Computed values

Calculations on an N atom (bonded to H and 2 C, and to Hf of the surface) of intact adsorbed HNEt2 on amorphous HfO2 with 6.7 OH per nm² (coverage 0.84 per nm²) with PBEsol ΔSCF on r²SCAN+rVV10 geometries (remark: not checked against measurements; one small patch, and a learned potential made the glass) yield a core-level N 1s binding-energy shift (relative to N bonded to H and 2 C in gaseous HNEt2) of -0.21 eV. Calculations on an N atom (in C6H19N3OTa; bonded to 2 C and Ta; one of 2 alike) of the adsorbed product of the step O-Ta(NMe2)4* + H2O → O-Ta(NMe2)3(OH)* + HNMe2 (earlier: Ta(NMe2)5 binds at O-H and loses NMe2 as HNMe2) on a-InGaZnO$_4$ (6.9 OH/nm²) (surface concentration Γ = 0.86 nm⁻²) with r²SCAN ΔSCF on r²SCAN+rVV10 geometries (remark: not checked against measurements; one small patch, and a learned potential made the glass; the surface is metastable, as it has a lower form; the product may have lower forms) yield a core-level N 1s binding-energy shift relative to N bonded to 2 C and Ta in gaseous Ta(NMe2)5, a mean over 5 such atoms of -0.19 eV, a N 1s ΔE$_i$, initial-state part, relative to N bonded to 2 C and Ta in gaseous Ta(NMe2)5, averaged over 5 such atoms of 0.57 eV and a ΔE$_{FS}$(N 1s) relative to N bonded to 2 C and Ta in gaseous Ta(NMe2)5, mean over 5 such atoms of -0.76 eV. Calculations on the N-F pair (NO–FO) in A-La$_2$O$_3$ (charge 0, on the O site with 6 La at 2.73 Å and the O site with 4 La at 2.37 to 2.45 Å, atom: N with 4 La at 2.33 to 2.41 Å and 3 O at 2.97 to 2.99 Å, part of the defect) with r²SCAN ΔSCF (remark: such values missed their lab check) yield a N 1s BE shift referenced to the nitrogen-on-oxygen defect with charge -1 of 0.14 eV, an initial-state component of the N 1s XPS chemical shift, referenced to nitrogen substituting for oxygen in the -1 charge state of 0.15 eV and a final-state component of the N 1s CLS (vs. N_O with q = -1) of -0.01 eV. With HSE06 ΔSCF on r²SCAN+rVV10 geometries, we obtain for an N atom (in a molecule with no bond to the surface; bonded to 2 C and Sn; accepting an H bond from O) of intact adsorbed Sn(NMe2)4 on SiO$_2$(101) (α-cristobalite, OSiMe3: 2.4 nm⁻², OH: 2.4 nm⁻²) (surface concentration Γ = 0.61 nm⁻²) (remark: not checked against measurements; one of several forms of this termination; at best metastable, as a reacted form is lower) a N 1s core-level shift relative to N bonded to 2 C and Sn in gas-phase Sn(NMe2)4 of -0.06 eV. With PBEsol ΔSCF on r²SCAN+rVV10 geometries, we obtain for an N atom (bonded to C and Ta, and to Ru of the surface) of intact adsorbed Ta(NtBu)(NEt2)3 on bare (0001)-oriented ruthenium surface (surface concentration Γ = 0.63 nm⁻²) (remark: not checked against measurements) a core-level N 1s binding-energy shift (relative to N bonded to C and Ta in gaseous Ta(NtBu)(NEt2)3, after adding the adsorbate-free surface's work function) of 0.37 eV. Calculations on an N atom (bonded to 3 Si at 1.72 to 1.76 Å; 3.4 Å from the defect's centre; 3.9 Å into the amorphous Si4O5N2 from the interface) at an N dangling bond (backed by two Si) with added F (charge 0; 3.7 Å into the amorphous Si4O5N2 from the interface) in a stack of Si$_4$O$_5$N$_2$/Si(001) with HSE06 ΔSCF (remark: atoms' shifts narrowly missed their lab check; one small model of the interface) yield a N 1s CLS vs. mean BE inside defect-free a-Si$_4$O$_5$N$_2$ of 0.14 eV. With HSE06 ΔSCF on r²SCAN geometries, we obtain for the vacancy-Si pair (VB–SiB) in c-BN (charge -2, atom: N with 3 B at 1.46 Å, 1.7 Å from the defect) (remark: such values missed their lab check) a N 1s core-level shift relative to the perfect crystal of -3.82 eV. Calculations on an N atom (bonded to 2 C and Ta; N-C 1.45 Å, N-Ta 2.06 Å; one of 4 alike) of intact adsorbed Ta(NMe2)5 on Si(100)-(2×1):H,OH with one of each on every dimer and all OH along the same edge of the row (surface concentration Γ = 0.85 nm⁻²) with HSE06 ΔSCF on r²SCAN+rVV10 geometries (remark: not checked against measurements; the surface is metastable, as it has a lower form) yield a core-level N 1s binding-energy shift relative to N bonded to 2 C and Ta in gaseous Ta(NMe2)5, a mean over 5 such atoms of -0.94 eV. Calculations on an N atom (bonded to 1 H at 1.01 Å and 2 Si at 1.72 to 1.74 Å; bonded to the added H; 4.5 Å into the amorphous Si3N4 from the interface) at interstitial H (charge +1; 4.2 Å into the amorphous Si3N4 from the interface) in a stack of Si3N4 on Si(001) with r²SCAN ΔSCF on HSE06 geometries (remark: atoms' shifts narrowly missed their lab check; one small model of the interface) yield a N 1s CLS vs. mean BE inside defect-free a-Si$_3$N$_4$ of 0.73 eV. Calculations on the F-Al pair (FN–AlGa) in wurtzite GaN (charge 0, atom: N with 1 Al at 1.85 Å and 3 Ga at 1.95 to 1.97 Å, 1.9 Å from the defect) with r²SCAN ΔSCF (remark: such values missed their lab check) yield a N 1s core-level shift relative to the perfect crystal of 0.07 eV, a N 1s BE shift due to initial-state effects, relative to the perfect lattice of -0.06 eV and a final-state term of the N 1s CLS (referenced to the defect-free bulk) of 0.13 eV. Calculations on an N atom (bonded to 1 N at 1.51 Å and 2 Si at 1.80 to 1.90 Å; 3.1 Å from the defect's centre; 2.2 Å into the amorphous Si3N4 from the interface at the N face (000-1) of Al0.25Ga0.75N) at an N dangling bond (backed by two Ga and one Al) (charge +1; 0.6 Å into the Al0.25Ga0.75N from the interface at the N face (000-1) of Al0.25Ga0.75N) in a stack of polar-oriented Al$_{0.25}$Ga$_{0.75}$N with Si$_3$N$_4$ overlayers with r²SCAN ΔSCF on HSE06 geometries (remark: atoms' shifts narrowly missed their lab check; one small model of the interface; the defect has rebonded away from its first site; includes this model's interface dipole) yield a N 1s binding energy shift referenced to the average in the interior of defect-free Al$_{0.25}$Ga$_{0.75}$N of 2.12 eV. Calculations on an N atom (in C2H6N; bonded to 2 C, and to Ge of the surface) of the adsorbed product of the step ZrCp(NMe2)3 → Zr(C5H5)(NMe2)2* + NMe2* on bare (100)-oriented germanium surface with asymmetric dimers in a primitive (2×2) pattern (surface concentration Γ = 0.78 nm⁻²) with HSE06 ΔSCF on r²SCAN+rVV10 geometries (remark: not checked against measurements; the product may have lower forms) yield a N 1s BE shift relative to the average over 3 N atoms with 2 C and one Zr neighbor in free ZrCp(NMe2)3 molecules of -0.31 eV. Calculations on an N atom (bonded to 2 C and Sn, and to Si of the surface; one of 2 alike) of intact adsorbed Sn(NMe2)4 on adsorbate-free β-Si$_3$N$_4$(0001) (surface concentration Γ = 0.67 nm⁻²) with r²SCAN ΔSCF on r²SCAN+rVV10 geometries (remark: not checked against measurements; the surface is metastable, as it has a lower form) yield a N 1s core-level shift relative to N bonded to 2 C and Sn in gas-phase Sn(NMe2)4 of 1.66 eV, a N 1s core-level shift in the initial-state approximation, referenced to N bonded to 2 C and Sn in gaseous tetrakis(dimethylamino)tin of 2.89 eV and a core-hole screening contribution to the nitrogen 1s shift relative to N bonded to 2 C and Sn in gaseous Sn(NMe2)4 of -1.23 eV.